First-principles data

r2SCAN predicts that Mg2Rh4InSn in P4/mmm, no. 123 has a L* of 78, an a* value of -2, a CIELAB yellow-blue coordinate b* of 5 and a C* of 6.
r2SCAN+rVV10 predicts that BaZrSb2 in R-3m, no. 166 has a L* of 64, an a* value of 5, a CIELAB yellow-blue coordinate b* of -8 and a C* of 9.
r2SCAN gives YScRuRh in F-43m a L* of 71, an a* value of 5, a CIELAB yellow-blue coordinate b* of 7 and a C* of 8.
r2SCAN predicts that CaY2Zn9 in R-3m, no. 166 has a L* of 77, an a* value of 13, a CIELAB yellow-blue coordinate b* of 5 and a C* of 14.
r2SCAN gives Pd2Pt6B in Fm-3m, no. 225 a L* of 86, an a* value of -1, a CIELAB yellow-blue coordinate b* of 7 and a C* of 7.
r2SCAN predicts that Sc4GaGeN2 in P-6m2 has a L* of 77, an a* value of 0.00, a CIELAB yellow-blue coordinate b* of 5 and a C* of 5.
r2SCAN+rVV10 gives Ca2Sn2Bi3 in C2/m a L* of 78, an a* value of 1, a CIELAB yellow-blue coordinate b* of -4 and a C* of 4.
r2SCAN gives Ba5Ga3Al2Sn in P-6m2, no. 187 a L* of 76, an a* value of 1, a CIELAB yellow-blue coordinate b* of 2 and a C* of 2.
r2SCAN predicts that Zr2Cu2Ga in P4/mbm, no. 127 has a L* of 80, an a* value of -2, a CIELAB yellow-blue coordinate b* of 3 and a C* of 4.
r2SCAN predicts that YHf3Pd12 in P4/mmm, no. 123 has a L* of 82, an a* value of -2, a CIELAB yellow-blue coordinate b* of -3 and a C* of 4.
r2SCAN predicts that Pd3PtCu2 in Cmmm, no. 65 has a L* of 86, an a* value of 0.00, a CIELAB yellow-blue coordinate b* of 6 and a C* of 6.
r2SCAN gives Pt2AgAu9 in P4/mmm, no. 123 a L* of 81, an a* value of 1, a CIELAB yellow-blue coordinate b* of 2 and a C* of 2.
r2SCAN gives Na3PdH4 in Pmn21, no. 31 a L* of 65, an a* value of -7, a CIELAB yellow-blue coordinate b* of 30 and a C* of 31.
r2SCAN gives La2Ir in Pnma a L* of 72, an a* value of 1, a CIELAB yellow-blue coordinate b* of -4 and a C* of 4.
r2SCAN predicts that TiNbAs in Pmmn, no. 59 has a L* of 79, an a* value of 1, a CIELAB yellow-blue coordinate b* of 2 and a C* of 2.
r2SCAN predicts that CoNi2 in I4/mmm, no. 139 has a L* of 84, an a* value of 0.00, a CIELAB yellow-blue coordinate b* of -1 and a C* of 1.
r2SCAN predicts that ScFeNiSi2 in I-4m2, no. 119 has a L* of 73, an a* value of 1, a CIELAB yellow-blue coordinate b* of 7 and a C* of 7.
r2SCAN gives SrNb4O6 in P4/mmm, no. 123 a L* of 71, an a* value of -3, a CIELAB yellow-blue coordinate b* of 11 and a C* of 12.
r2SCAN predicts that SrMg3In9 in C2/m, no. 12 has a L* of 92, an a* value of -1, a CIELAB yellow-blue coordinate b* of -2 and a C* of 2.
r2SCAN predicts that MoPd5Au4 in P4/mmm, no. 123 has a L* of 82, an a* value of 2, a CIELAB yellow-blue coordinate b* of 4 and a C* of 4.
r2SCAN gives Nb2InC (niobium indium carbide) in R3m, no. 160 a L* of 74, an a* value of 2, a CIELAB yellow-blue coordinate b* of -1 and a C* of 3.
r2SCAN predicts that Ba2Zn2Sn3 in Cmcm has a L* of 81, an a* value of 0.00, a CIELAB yellow-blue coordinate b* of 3 and a C* of 3.
r2SCAN+rVV10 gives Pt2SnBi3 in Pm, no. 6 a L* of 82, an a* value of 0.00, a CIELAB yellow-blue coordinate b* of -2 and a C* of 2.
r2SCAN gives Y5Ge2B8 in P4/mbm, no. 127 a L* of 71, an a* value of -1, a CIELAB yellow-blue coordinate b* of 4 and a C* of 4.
r2SCAN gives Pt5InP in P4/mmm, no. 123 a L* of 81, an a* value of 0.00, a CIELAB yellow-blue coordinate b* of 0.00 and a C* of 0.00.
r2SCAN gives Sr3Zn4Ge4 in Immm a L* of 75, an a* value of -2, a CIELAB yellow-blue coordinate b* of -5 and a C* of 6.
r2SCAN predicts that NiRh2ZnC in P4/mmm has a L* of 81, an a* value of 1, a CIELAB yellow-blue coordinate b* of 7 and a C* of 7.
r2SCAN+rVV10 predicts that CaMo6Te6 in P-6, no. 174 has a L* of 71, an a* value of 1, a CIELAB yellow-blue coordinate b* of -5 and a C* of 5.
r2SCAN gives Ca2Pd3P in R-3m, no. 166 a L* of 78, an a* value of 0.00, a CIELAB yellow-blue coordinate b* of 1 and a C* of 1.
r2SCAN+rVV10 predicts that BaPtTe in P-6m2, no. 187 has a L* of 72, an a* value of -6, a CIELAB yellow-blue coordinate b* of 2 and a C* of 7.
r2SCAN gives PrMnGe in P4/nmm, no. 129 a L* of 75, an a* value of 1, a CIELAB yellow-blue coordinate b* of 4 and a C* of 4.
r2SCAN gives Pd5B in Cm, no. 8 a L* of 83, an a* value of 0.00, a CIELAB yellow-blue coordinate b* of 4 and a C* of 4.